First-principles data

According to r²SCAN, one nitrogen atom introduced into the amorphous Ru₇₀Ta₃₀ structure (mean over cells, at the highest saddle of the easiest endless path) (remark: a learned potential made the glass) has a distance from N to the nearest host atom of 1.97 Å and a coordination number of N of 6.